Simulation summary

cubic Ti<sub>8</sub>ON<sub>7</sub> [Fm-3m, #225] by r²SCAN => formation enthalpy -2.05 eV atom⁻¹
triclinic Tl<sub>2</sub>GaCrCl<sub>6</sub> [P-1, #2] by r²SCAN+U+rVV10 => calculated minimum direct band gap 1.24 eV, calculated electronic band gap E<sub>g</sub> with SOC included 1.23 eV
LaPd2Sb [R-3m] by r²SCAN => formation enthalpy -0.92 eV atom⁻¹
rhombohedral Ag<sub>2</sub>ZrBr<sub>6</sub> [R-3, #148] by r²SCAN+rVV10 => formation enthalpy -1.07 eV atom⁻¹